Y3ScIn4 [P4/mmm, #123] by DFT (PBEsol) -> bulk modulus 66 GPa
In3Se [R-3m, #166] by r2SCAN meta-GGA -> density of electronic states g(E) within roughly 0.4 eV on either side of the Fermi level 0.360 states/eV per atom
Ti4NbAl11 [P4mm, #99], Ta_Nb defect, 1 in 4 by HSE06 hybrid DFT (remark: doubtful: it includes the strain energy of another functional's geometry) -> substitutional energy 0.25 eV
K4InGa3S8 [P1] by MACE-MPA-0 (machine-learned potential) -> bulk modulus 27 GPa
Ca2ZrO4 (010) [Pbam, #55], 14.7 Å film by HSE06 hybrid DFT -> computed Eg 4.66 eV
IrZn8 (100) [I4/mmm, #139], 8.1 Å film by DFT (PBEsol) -> E_surf 1.07 J m⁻²
PrTlTe2 [R-3m, #166] by HSE06 hybrid DFT -> density of electronic states g(E) within roughly 0.2 eV on either side of the Fermi level 0.794 states/eV per atom, spin polarization near the Fermi level 92.45 %, maximum site-projected spin moment 2.192 Bohr magnetons
CaTaGe [P4/nmm], (101) surface, 14.3 Å film by r2SCAN meta-GGA -> density of electronic states g(E) within roughly 0.2 eV on either side of the Fermi level 0.504 states/eV per atom
ZrIrPt2 [P4/mmm, #123], N_i⁰ defect, 32-atom cell, from the pure elements by r2SCAN meta-GGA -> defect formation enthalpy ΔHf 2.03 eV
Ti2SiMoC4 [P3m1], Pb substituting for Si (site 1 of 2), 1 in 6 by DFT-LDA -> density of electronic states g(E) within roughly 0.4 eV on either side of the Fermi level 0.388 states/eV per atom
SrLaO4 (010) [Cm, #8], 10.1 Å film by r2SCAN meta-GGA -> density of electronic states g(E) within roughly 0.2 eV on either side of the Fermi level 1.169 states/eV per atom
CoSi (cobalt monosilicide) [Pnma, #62] by PBEsol+SOC -> density of electronic states g(E) within roughly 0.2 eV on either side of the Fermi level 0.570 states/eV per atom, maximum site-projected spin moment 0.196 Bohr magnetons, maximum on-site orbital magnetic moment (absolute value) 0.006 Bohr magnetons
LaRhNiP2 (100) [P4/nmm, #129], 12.2 Å film by HSE06 hybrid DFT -> computed Eg 0.00 eV
Cr3C2 [Cmcm], (110) surface, 10.7 Å film by TM -> density of electronic states g(E) within roughly 0.2 eV on either side of the Fermi level 0.840 states/eV per atom
InGaP2 (11-20) [R-3m, #166], 8.0 Å film by HSE06 hybrid DFT -> VBM depth below vacuum 5.33 eV
In3Ga3S2Te4 [Cm, #8], 2D slab, 3 layers by r2SCAN+D3(BJ) -> electron effective mass m* 0.31 m_e
In2Pd4SnSbBi2 [Cm, #8] by r2SCAN meta-GGA -> bulk modulus 88 GPa
Sr2BiI (11-20) [R-3m, #166], 9.7 Å film by vdW-DF3-opt1 -> conduction band minimum below the vacuum level 3.11 eV
TaW3S4Se4 [Cm], As substituting for Se (site 4 of 4), 1 in 8 by SCAN+rVV10 -> density of electronic states g(E) within roughly 0.4 eV on either side of the Fermi level 0.266 states/eV per atom
MgAl2SeS3 [Cm, #8] by DFT (PBEsol) -> ε(0) 7.6
RhCo [P4/mmm] by BEEF-vdW -> magnetization M 1.30 μB per atom
SrRhCoSi2 (100) [I-4m2, #119], 8.0 Å film by BLYP -> density of electronic states g(E) within roughly 0.2 eV on either side of the Fermi level 0.536 states/eV per atom
Sn5Si2Ge7 [R3m, #160], V_Sn⁰ defect (site 5 of 5), 42-atom cell, from the pure elements by HSE06 hybrid DFT (remark: doubtful: it includes the strain energy of another functional's geometry) -> defect formation enthalpy ΔHf 0.60 eV
Ga2Al2NP3 [Pm, #6], As_N defect (next to 2 Al and 2 Ga), 1 in 4 by HSE06 hybrid DFT (remark: doubtful: it includes the strain energy of another functional's geometry) -> substitutional energy -0.45 eV
Ti3Ni4As4 [I-42m, #121], Ge_As defect (site 2 of 2), 1 in 12 by r2SCAN meta-GGA -> substitutional energy 1.08 eV
KPtF6 (potassium hexafluoroplatinate(V)) [R-3m, #166] by r2SCAN meta-GGA -> unit cell dimension a 7.481 Å, c lattice constant 7.256 Å, ρ_calc 4.932 g/cm3, average nearest-neighbor distance 2.018 Å, mean bond length at the K site for 12-fold coordination 2.857 Å
La2Ni3IrSn4 [P-4m2, #115], V_Sn⁰ defect (site 1 of 3), 30-atom cell by r2SCAN meta-GGA -> density of electronic states g(E) within roughly 0.4 eV on either side of the Fermi level 0.699 states/eV per atom
MnAl (manganese aluminum) [Pm-3m, #221], Mo_Mn defect, 1 in 16 by v2-sregTM (remark: doubtful: the run may have ended in a false, metastable or unconverged electronic or spin state) -> density of electronic states g(E) within roughly 0.4 eV on either side of the Fermi level 0.763 states/eV per atom, spin polarization near the Fermi level -32.33 %, net spin magnetisation per cell 40.62 Bohr magnetons, maximum site-projected spin moment 2.836 Bohr magnetons
Mo3Cr (110) [P4/mmm, #123], 6.5 Å film by r2SCAN meta-GGA (remark: doubtful) -> density of electronic states g(E) within roughly 0.2 eV on either side of the Fermi level 0.804 states/eV per atom
B19 WIr by DFT (PBEsol) -> enthalpy of formation -0.31 eV/atom
HfTaN (100) [P4/nmm, #129], 8.2 Å film by HSE06 hybrid DFT (remark: doubtful: it includes the strain energy of another functional's geometry) -> E_surf 2.61 J m⁻²
UFe2CSi [Cmcm, #63] by DFT (PBEsol) -> magnetization M 0.15 μB per atom